ordered Sc0.8Ga0.2N(010) surface in #71, 6.7 Å thick; SCAN+rVV10 (remark: doubtful: it includes the strain energy of another functional's geometry); surface energy 1.4 J/m2
ScNiAlN(100) surface in #129, 6.6 Å thick; r²SCAN+rVV10; surface energy 1.9 J/m2
CmCl3(0001) surface in #176, 4.1 Å thick; r²SCAN; surface energy 0.1 J/m2
Ti6Al2C in Fm-3m, (111) surface, 18.9 Å film; LDA (remark: doubtful: it includes the strain energy of another functional's geometry); surface energy 2.2 J/m2
Rh3CoGa4(110) surface in #123, 10.5 Å thick; r²SCAN (remark: doubtful); surface energy 1.5 J/m2
LaPt2Ga(10-10) surface in #194, 15.2 Å thick; vdW-DF-C09 (remark: doubtful: it includes the strain energy of another functional's geometry); surface energy 2.0 J/m2
Ag2CdSiS4(100) surface in #121, 5.5 Å thick; SCAN+rVV10 (remark: doubtful: it includes the strain energy of another functional's geometry); surface energy 0.7 J/m2
Cd2Zn3S5 in Cm, (010) surface, 5.8 Å film; r²SCAN; surface energy 0.5 J/m2